Crystal, Space group, Method, Energy of formation [eV/atom]
SnNb2GaSb2, P-4m2, PET-OMat-S (machine-learned potential), -0.23